Simulation summary

Calculations on Mg₂IrZn₃ intermetallic (No. 166) with r²SCAN yield an elastic stiffness C11 of 181 GPa, an elastic stiffness C12 of 67.1 GPa, an elastic stiffness C13 of 67.7 GPa, an elastic stiffness C33 of 255 GPa, an elastic stiffness C44 of 71.5 GPa and an elastic stiffness C14 of 14.2 GPa. Calculations on CrTi2S4 (C2/m) with r²SCAN yield an elastic stiffness C44 of 46.5 GPa, an elastic stiffness C55 of 40.0 GPa, an elastic stiffness C66 of 65.5 GPa, an elastic stiffness C15 of -10.2 GPa, an elastic stiffness C25 of -3.8 GPa and an elastic stiffness C35 of -5.5 GPa. Calculations on calcium titanium tantalum nitride (Ca₂TiTaN₄) (No. 10) with r²SCAN yield an elastic stiffness C11 of 409 GPa, an elastic stiffness C12 of 98.7 GPa, an elastic stiffness C13 of 94.0 GPa, an elastic stiffness C22 of 416 GPa, an elastic stiffness C23 of 95.6 GPa and an elastic stiffness C33 of 417 GPa. Calculations on silver palladium gold oxide (AgPd₂AuO₄) (No. 10) with r²SCAN yield an elastic stiffness C11 of 229 GPa, an elastic stiffness C12 of 108 GPa, an elastic stiffness C13 of 134 GPa, an elastic stiffness C22 of 239 GPa, an elastic stiffness C23 of 108 GPa and an elastic stiffness C33 of 201 GPa. Calculations on C4H12AlN (P21/c) with r²SCAN+rVV10 yield an elastic stiffness C44 of 1.8 GPa, an elastic stiffness C55 of 5.6 GPa, an elastic stiffness C66 of 5.8 GPa, an elastic stiffness C15 of 2.0 GPa, an elastic stiffness C25 of -0.9 GPa and an elastic stiffness C35 of 2.9 GPa. Calculations on TiMnNiAl (F-43m) with r²SCAN yield an elastic stiffness C11 of 343 GPa, an elastic stiffness C12 of 110 GPa and an elastic stiffness C44 of 123 GPa. With r²SCAN, we obtain for Y4Zn2S (C2/m) an elastic stiffness C46 of 7.2 GPa. With r²SCAN+rVV10, we obtain for C₁₆H₁₄N₂O₄Zn (No. 2) an elastic stiffness C11 of 44.3 GPa, an elastic stiffness C12 of 27.8 GPa, an elastic stiffness C13 of 22.5 GPa, an elastic stiffness C22 of 43.8 GPa, an elastic stiffness C23 of 24.8 GPa and an elastic stiffness C33 of 30.5 GPa.